{"compound": "Ba2MoO4", "space_group": "I4/mmm", "method": "SevenNet-l3i5 (machine-learned potential)", "lowest optical phonon at the zone centre (negative if imaginary) [cm⁻¹]": 75.28}
{"compound": "CaIn2SnO6", "space_group": "R3", "system": "pressurized to 12 GPa", "method": "PBEsol", "lowest optical phonon at the zone centre (negative if imaginary) [cm⁻¹]": 137.5}